Computed values

RhCoTe$_2$Br$_2$ [Pm]; HSE06; hole mass (harmonic mean over directions): 0.882 m_e